First-principles data

- monoclinic HfO2 (P21/c), N on O's site next to Ti on Hf's site, in its lowest form at each charge: r²SCAN (remark: not checked against measurements) relaxation volume (charge -1, Fermi level at the valence band top) -1.9 Å³, relaxation volume (charge -1, Fermi level at the conduction band bottom) -2.8 Å³, slope of the formation energy with tensile biaxial strain in the (001) plane (charge -1, Fermi level at the valence band top) 59 meV/%, slope of the formation energy with tensile strain under uniaxial stress along [100] (charge -1, Fermi level at the valence band top) -23 meV/%